According to HSE06 hybrid DFT, interstitial Ag in B4C (Cm) (remark: the guest may have taken a host atom's site) has a nearest-neighbour distance dNN of Ag (neighbour: C), charge -2 of 2.02 Å and a nearest-neighbour distance dNN of Ag (neighbour: C), charge -3 of 2.02 Å. According to HSE06-D3(BJ) on r²SCAN+rVV10 geometries, one HF molecule on free-standing graphene with a four-atom hole (one C and its three neighbours) (in its physisorption well) has a M_tot (spin) of 1 Bohr magnetons. According to PBEsol on r²SCAN geometries, dissolved Cu in ScAl (Pm-3m) (rich limits set by the pure elements or spontaneous vacancies, ignoring other compounds) (remark: the same calculation in r2SCAN missed its lab check; this route is in doubt) has an equilibrium activation energy for diffusion by the Al vacancy mechanism, relative to its most stable site (Sc-rich limit) of 3.22 eV and an equilibrium activation energy for diffusion by the Al vacancy mechanism, relative to its most stable site (Al-rich limit) of 4.68 eV. At the r²SCAN on HSE06 geometries level, Sb on Hf's site in HfZrO4 (Pc) (polar orthorhombic phase, Hf and Zr in alternate (001) planes, charge 0, spin 1/2, about C1 symmetry, nucleus: O with 1 Sb at 2.04 Å, 1 Hf at 2.13 Å and 1 Zr at 2.17 Å, 2.04 Å from the atom with the most spin) (remark: this charge is never the stable one) shows a quadrupolar coupling constant χ of oxygen-17 of -4.31 MHz and an atomic spin population (Voronoi partitioning) of 0.126 electrons.